Calculated properties

According to r²SCAN+rVV10, the etch step (*Si)2(*SiCl)Si• + FNO(g) → (*Si)2(*SiCl)SiF + NO(g) (the dangling bond taking F from FNO) on Si(100)(2×1) with two Cl atoms per dimer (one on each Si) (1.18 nm² supercell) (remark: this method missed its lab check on barriers; no saddle was found; semilocal DFT tends to lower or remove radicals' barriers) has a reaction barrier relative to the initial structure of the pathway of 0.00 eV and a ΔE_overall (maximum of later-state minus earlier-state energy, incl. desorption) of 0.11 eV.
According to rev-vdW-DF2//r²SCAN+rVV10, the etch step (*Ge)2(*GeH)GeH + HCl(g) → (*Ge)(*GeH)GeHCl + *GeH (HCl breaking the Ge-Ge back bond) on Ge(100)(2×1) with two H atoms per dimer (one on each Ge) (1.28 nm² supercell) (remark: r2SCAN+rVV10 missed its lab check on barriers; a lower path may exist) has an activation energy Ea with respect to the adsorbed reactant state of 1.28 eV, an energy of the transition state with respect to the infinitely separated reactants of 1.08 eV, a ΔE‡_rev of 0.92 eV and an overall forward barrier (maximum energy rise between any two states in reaction order) of 1.28 eV.
At the optB88-vdW//r²SCAN+rVV10 level, the reaction O-H* + Mo(C6H6)2 → O-Mo(C6H6)(C6H6·H)* on amorphous SiO₂ with a methylated surface, used as a model of SiOCH, having 2.8 Si-CH₃ and 1.4 OH per square nanometer (1.45 nm² surface unit cell) (remark: r2SCAN+rVV10 missed its lab check on barriers; a lower path may exist; one patch of a glass that a learned potential made; the slab may have a lower form) shows a reaction barrier from the adsorbed state of 1.36 eV.
At the HSE06-D3(BJ)//r²SCAN+rVV10 level, the reaction O-H* + SiMe3(NMe2) → O-SiMe3* + HNMe2 (SiMe3(NMe2) = (dimethylamino)trimethylsilane) on amorphous HfO₂ with 6.7 OH/nm² (1.19 nm² surface unit cell) (remark: r2SCAN+rVV10 missed its lab check on barriers; one patch of a glass that a learned potential made) shows a reaction barrier from the adsorbed state of 0.84 eV and an energy of the transition state with respect to the separated reactants of -0.43 eV.
At the HSE06-D3(BJ)//r²SCAN+rVV10 level, the reaction GeH3* → GeH* + H2(g) (elimination from an adsorbed fragment; the group's H leaves with one of its own H atoms) at two bonded surface atoms (Ge-GeH3 and Ge-H) on otherwise H-covered Si(110) (1.25 nm² cell) (remark: not checked against measurements; a higher saddle may lie on the way; the saddle covers only part of the step; the surface rearranged as it relaxed) shows a barrier height of 1.79 eV and an Ea,rev (from adsorbed products) of 0.39 eV.
At the HSE06-D3(BJ)//r²SCAN+rVV10 level, the etch step (*N)SiF3 + COF2(g) → *N(COF) + SiF4(g) (COF2 breaking the last Si-N back bond; once the site has reacted with 2 HF) on amorphous Si₃N₄ with surface concentrations [F] = 4.3 nm⁻² and [NH] = 4.3 nm⁻² (at the Si atom initially coordinated to three F at 1.57, 1.58 and 1.58 Å and one N at 1.67 Å, breaking the 1.67 Å bond, 1.16 nm² supercell) (remark: r2SCAN+rVV10 missed its lab check on barriers; its edge-sharing tetrahedra may be unusually reactive; one patch of a glass that a learned potential made; one site of one small amorphous model; the surface is metastable, as it has a lower form) shows an activation energy Ea with respect to the adsorbed reactant state of 2.32 eV, an energy of the transition state with respect to the infinitely separated reactants of 1.91 eV and an Ea,rev (from adsorbed products) of 3.10 eV.
According to HSE06-D3(BJ)//r²SCAN+rVV10, the reaction NH2* + aniline → NHPh* + NH3 on AlN(0001) surface terminated by NH₂ on three quarters of the top Al and by NH₃ on the remaining quarter (1.00 nm² surface unit cell) (remark: r2SCAN+rVV10 missed its lab check on barriers; a higher saddle may lie on the way; the polar slab has an unscreened field; the saddle may be that of another motion) has a reaction barrier from the adsorbed state of 1.92 eV and an energy of the transition state with respect to the separated reactants of 1.27 eV.
According to RPBE//r²SCAN+rVV10, the reaction Mo(NtBu)2(NMe2)2 → Mo(NtBu)2(NMe2)* + NMe2* (Mo(NtBu)2(NMe2)2 = bis(tert-butylimido)bis(dimethylamido)molybdenum) on bare copper(111) (1.48 nm² surface unit cell) (remark: r2SCAN+rVV10 missed its lab check on barriers) has a reaction barrier from the adsorbed state of 0.75 eV and an energy of the transition state with respect to the separated reactants of 2.69 eV.